Computed values

Within r2SCAN meta-GGA, P63mc GaN containing 2.7×10²¹ cm⁻³ of F_N substitutional defects (6.25% of N sites) (periodic array of neutral dopants, at the undoped r2SCAN lattice, site symmetry m) (remark: not checked against measurements; another form is close in energy, and other methods may prefer it) is found to have a relative change in lattice parameter c on relaxing the cell of 1.046 %, an in-plane lattice strain (⊥ c) on relaxing the cell of 0.118 %, a lattice strain Δa/a_0 normalised by the number of dopant atoms per unit volume of 1.56 Å^3 and a calculated change in E_g due only to the lattice strain from the dopants of -0.116 eV.